Task: estimate the harmonic transition-state theory on optB88-vdW//rev-vdW-DF2 result for the reaction Co(CH3N(CH3)CH2CHN(CH3)CH3)* → Co* + CH3N(CH3)CH2CHN(CH3)CH3* on Co/Si-terminated CoSi2(110) (remark: the same calculation in rev-vdW-DF2 missed its lab check on barriers).
Answer: log10 of the forward rate coefficient in s⁻¹ at 200 °C 10.8, log10 of the forward rate coefficient in s⁻¹ at 300 °C 11.3, log10 of the forward rate coefficient in s⁻¹ at 400 °C 11.5 and log10 of the reverse rate constant in s⁻¹ at 300 °C, per site at unit coverages 6.4

Task: estimate the LAK with a full core hole on r2SCAN geometries result for an O atom (neighbours Ga at 1.81 Å (which has 4 O), Ga at 1.86 Å (5 O), Ga at 2.08 Å (4 O); 2.18 Å from the defect) at an O vacancy (charge 0; the missing O was bonded to 3 Ga; nearest metals Ga at 1.4 Å, Ga at 1.7 Å, Ga at 2.3 Å, Ga at 3.0 Å and Ga at 3.6 Å) in amorphous Ga2O3 (1 eV broadening, energies calibrated against the measured ZnO peak) (remark: not checked against measurements; a learned potential made the glass).
Answer: absolute height of the 1st of 3 peaks in the oxygen K-edge absorption spectrum 0.88 Mb, O K-edge XANES peak height (absolute cross section, 2nd of 3 peaks) 0.83 Mb and O K-edge XANES peak cross-section (peak 3 of 3) 0.38 Mb

Task: estimate the r2SCAN+rVV10//rev-vdW-DF2 result for Si2H6(a) → SiH3SiH2(a) + H(a) on the Ir(211) surface with a preadsorbed fluorine density of 12.8 atoms/nm² (A = 1.09 nm²) (remark: the same calculation in rev-vdW-DF2 missed its lab check on clean surfaces' barriers; the layer rearranges into a higher form than its reference, and a lower one may exist; the barrier may be too low, as DFT didn't follow the whole path; an earlier saddle may be higher).
Answer: apparent activation barrier, referenced to the gas-phase reactant -1.39 eV

Q: What does one-shot HSE06 on r2SCAN+rVV10 orbitals and geometries give for an unsupported 6-cation-layer ZrO2 (001) slab cleaved from the monoclinic P21/c phase (2 × 1 lateral supercell, no passivation, Al_Zr ×1 and F_O ×1 per 54 Å² cell, dopants in the second cation plane) (remark: the same calculation in r2SCAN+rVV10 missed its lab check)?
A: The solute segregation energy E_segr from the film's mid-thickness (negative for favourable segregation) is -0.606 eV per Al.

Q: What does r2SCAN give for the (Cl_C–H_i) defect complex in 4H-SiC in P63mc, #186 (at the k site of C, total magnetic moment 0 μ_B for q = +2 and 1 μ_B for q = +1) (remark: other motions may carry the capture; the carrier moves to other atoms on the way, and a lower barrier may exist; depends on the cell's size; such barriers missed their lab check, and real ones can be far lower)?
A: The Marcus electron-capture barrier, q = +2 is 0.04 eV.

Q: What does HSE06 give for Y_La in hexagonal La2O3 (charge +1, spin 1/2, about C1 symmetry, nucleus: O with 1 Y at 2.26 Å and 3 La at 2.38 to 2.49 Å, 3.01 Å from the atom with the most spin)?
A: The a_iso(¹⁷O) is -3.93 MHz, the A_dip(¹⁷O) (A∥ = A_iso + 2A_dip) is -5.65 MHz, the CQ(¹⁷O) is -1.01 MHz, the ηQ is 0.16, the site spin magnetisation (Voronoi-cell integration) is 0.030 electrons and the integrated s spin density inside the atomic PAW sphere is 0.001 electrons.

Task: estimate the HSE06 result for the (Mg_Ga–Zn_Ga) defect complex in wurtzite GaN (charge -1, spin 1/2, about C1 symmetry, nucleus: Ga with 4 N at 1.94 to 1.96 Å, 4.86 Å from the atom with the most spin).
Answer: ⁶⁹Ga quadrupolar coupling constant CQ -3.68 MHz, ηQ 0.58, site spin magnetisation (Voronoi-cell integration) 0.004 electrons, integrated s spin density inside the atomic PAW sphere -0.001 electrons, l = 1 component of the spin population in the atom's PAW sphere 0.003 electrons and d-orbital spin population in the atom's PAW sphere 0.004 electrons

Task: estimate the HSE06 on r2SCAN geometries result for a Zn atom (bonded to 4 O; 3.94 Å from the defect) at interstitial H (charge +1; as a hydroxyl; nearest metals Ga at 2.4 Å, Zn at 2.4 Å, Ga at 2.7 Å, Ga at 2.7 Å and Zn at 2.9 Å) in Ga-Zn-O in the amorphous phase (Ga:Zn at. ratio 1:1) (remark: such values missed their lab check; a learned potential made the glass; includes a lasting rearrangement of the glass).
Answer: QCC C_Q for Zn-67 25.6 MHz

Task: estimate the r2SCAN+rVV10//rev-vdW-DF2 result for N-N bond scission in adsorbed N2 to give 2 N* on Pt(111) (remark: the same calculation in rev-vdW-DF2 missed its lab check).
Answer: forward barrier Ea,fwd, referenced to the adsorbed reactant 3.14 eV and apparent activation barrier, referenced to the gas-phase reactant 2.68 eV

Task: estimate the LDA result for a bilayer of GaSe-type Ga2SeTe (Te-Ga-Ga-Se from the bottom) on ZrSe2 sliding from AbC AccA to AbC BaaB stacking (sites labeled bottom to top, uppercase for anions and lowercase for cations, strained to the same lattice parameter) (remark: not checked against measurements; rough, as the gap is nearly or fully closed).
Answer: shift in the vacuum electrostatic potential step, Δ(V_above − V_below) -101.8 mV, out-of-plane 2D switchable polarisation (magnitude of ΔPz/2) 0.451 pC/m, sliding barrier out of AbC AccA stacking 37.21 meV per unit cell, sliding barrier per area out of AbC AccA stacking 2.993 meV/Å^2, ΔEs per unit cell, starting from AbC BaaB stacking 3.58 meV per unit cell and peak interlayer shear stress out of AbC AccA stacking 529 MPa

Task: estimate the HSE06 result for the (Al_Zr–W_Hf) defect complex in HfZrO4 in Pc, #7 (polar orthorhombic phase, Hf and Zr in alternate (001) planes, charge -3, spin 1, about C1 symmetry, nucleus: Zr with 7 O at 2.04 to 2.29 Å, 3.44 Å from the atom with the most spin) (remark: hardly checked against measurements for such a metal; the isotropic part is numerically unsure by about 3 MHz; the isotropic part lacks core polarization).
Answer: ⁹¹Zr hyperfine interaction tensor eigenvalue closest to zero -6.19 MHz, A(⁹¹Zr) principal value (middle in magnitude) -7.14 MHz and ⁹¹Zr hyperfine interaction tensor eigenvalue of greatest magnitude -7.76 MHz

Task: estimate the r2SCAN+rVV10//rev-vdW-DF2 result for the dissociation of adsorbed SiH2Cl2 into adsorbed SiH2Cl and Cl on the Ni-covered, Si-terminated NiSi2(111) surface (15.6 Ni nm⁻²) (A = 1.15 nm²) (remark: the same calculation in rev-vdW-DF2 missed its lab check on clean surfaces' barriers; it binds differently on the clean surface).
Answer: transition-state energy relative to that on the clean surface, both referenced to the gas phase -2.33 eV

Task: estimate the rev-vdW-DF2 result for SiHI2 adsorbed on Si-terminated tetragonal MoSi2(112) precovered with 5.6 I per nm² (1.24 nm² cell) (remark: the surface itself rearranges; the layer rearranges into a higher form than its reference, and a lower one may exist; the search may have missed a lower arrangement of the layer).
Answer: d_min(Si_ads-Si_surf) 2.39 Å, I–Si bond length in the adsorbate 2.48 Å and Si–H bond length in the adsorbate 1.50 Å

Q: What does HISS give for the (N_Ge–Sn_Ge) defect complex in diamond-cubic Ge in Fd-3m, #227 (N↑ − N↓ equivalent to 1 μB at q = 0 and 0 μB at q = -1) (remark: other motions may carry the capture; the carrier moves to other atoms on the way, and a lower barrier may exist; one vibration describes it poorly; such barriers missed their lab check, and real ones can be far lower)?
A: The Marcus electron-capture barrier, q = 0 is 0.03 eV.

Q: What does binary-encounter-Bethe (BEB) theory on G0W0 levels//ωB97X-D3(BJ) give for gaseous AlCl3 (name: aluminium trichloride) (remark: not checked against measurements)?
A: The electron-impact ionisation rate coefficient for Maxwellian electrons at kT = 2 eV is 1.6e-16 m³/s, the electron-impact ionisation rate coefficient for Maxwellian electrons at kT = 3 eV is 1.9e-15 m³/s, the electron-impact ionisation rate coefficient for Maxwellian electrons at kT = 5 eV is 1.5e-14 m³/s and the electron-impact ionisation rate coefficient for Maxwellian electrons at kT = 10 eV is 8.5e-14 m³/s.

Task: estimate the r2SCAN result for cleavage fracture on a (0001) plane decorated with Au_Ru substitutional defects in hexagonal Ru in P63/mmc, #194 (3.95 Au atoms/nm² (1 per 4 primitive in-plane cells), charge-neutral supercell, cleavage plane between atomic layers 2.13 Å apart, Au in the crystal prior to cleavage).
Answer: Bader charge on Au -0.48 e, nearest Au–Ru separation 2.704 Å and expansion perpendicular to the sheet 0.04 Å